DFT results

Within DFT (PBE), IrNiGe2 (Pmn21) is found to have a density of electronic states g(E) within roughly 0.2 eV on either side of the Fermi level of 0.193 states/eV per atom.
α-VSr<sub>2</sub>O<sub>4</sub>(001) (I4/mmm) (film thickness 19.2 Å) was studied in DFT (PBEsol), where its density of electronic states g(E) within roughly 0.2 eV on either side of the Fermi level equals 0.361 states/eV per atom, its spin polarization near the Fermi level equals 83.73 % and its largest on-site spin moment equals 0.769 Bohr magnetons.
Within DFT (PBEsol), the (001) surface of Ti3O5 (Cmcm) (14.9 Å film) is found to have a density of electronic states g(E) within roughly 0.2 eV on either side of the Fermi level of 0.504 states/eV per atom and a largest on-site spin moment of 0.000 Bohr magnetons.
Within PW91, RuB<sub>2</sub>(100) (Pmmn) (film thickness 4.3 Å) is found to have a density of electronic states g(E) within roughly 0.2 eV on either side of the Fermi level of 0.445 states/eV per atom.
Within DFT (PBE), TaHfVSe<sub>6</sub> (R3) is found to have a density of electronic states g(E) within roughly 0.2 eV on either side of the Fermi level of 0.433 states/eV per atom, a spin polarization near the Fermi level of 49.71 % and a largest on-site spin moment of 1.925 Bohr magnetons.
TiSe(100) (Pnma) (film thickness 16.0 Å) was studied in DFT (PBEsol) (remark: doubtful: the cells may differ in a second way, such as a distortion that only some of them made, so their differences needn't come from the stated change), where its density of electronic states g(E) within roughly 0.2 eV on either side of the Fermi level equals 0.854 states/eV per atom.
Within revPBE, InGaNAs (P3m1) is found to have a density of electronic states g(E) within roughly 0.2 eV on either side of the Fermi level of 0.286 states/eV per atom.
Bi<sub>2</sub>Th(100) (P4/nmm) (film thickness 4.5 Å) was studied in DFT (PBEsol), where its density of electronic states g(E) within roughly 0.2 eV on either side of the Fermi level equals 0.496 states/eV per atom.
Within DFT (LDA), a (010) thin film of Al<sub>2</sub>Ti (around 12 angstroms thick, outermost aluminum swapped out for cobalt) is found to have a density of electronic states g(E) within roughly 0.2 eV on either side of the Fermi level of 0.997 states/eV per atom and a largest on-site spin moment of 0.000 Bohr magnetons.
The (110) surface of NbTaC2 (P4/mmm) (6.7 Å film) was studied in DFT (PBE), where its density of electronic states g(E) within roughly 0.2 eV on either side of the Fermi level equals 0.416 states/eV per atom.
Within DFT (LDA), 2H-Ag(0001) (film thickness 4.7 Å) (remark: doubtful) is found to have a density of electronic states g(E) within roughly 0.2 eV on either side of the Fermi level of 0.298 states/eV per atom.
Within DFT (r2SCAN), a (100) thin film of Al<sub>3</sub>Ta (thickness t ≈ 8 Å) is found to have a density of electronic states g(E) within roughly 0.2 eV on either side of the Fermi level of 0.474 states/eV per atom.
A (100) thin film of BiIn (around 12 angstroms thick, outermost bismuth swapped out for antimony) was studied in WC (remark: doubtful), where its density of electronic states g(E) within roughly 0.2 eV on either side of the Fermi level equals 0.474 states/eV per atom.
Within DFT (PBEsol), PtZrSi<sub>2</sub>(010) (Pmc2<sub>1</sub>) (film thickness 13.8 Å) is found to have a density of electronic states g(E) within roughly 0.2 eV on either side of the Fermi level of 0.673 states/eV per atom.
Within DFT (r2SCAN), Ni<sub>3</sub>Pd<sub>2</sub>Co(010) (Amm2) (film thickness 7.5 Å) is found to have a density of electronic states g(E) within roughly 0.2 eV on either side of the Fermi level of 1.072 states/eV per atom, a spin polarization near the Fermi level of -81.97 % and a largest on-site spin moment of 2.181 Bohr magnetons.
Within vdW-DF-cx, AlCo<sub>2</sub>Ti (P4/mmm) is found to have a density of electronic states g(E) within roughly 0.2 eV on either side of the Fermi level of 0.686 states/eV per atom and an average Fermi velocity of 2.850 10⁵ m/s.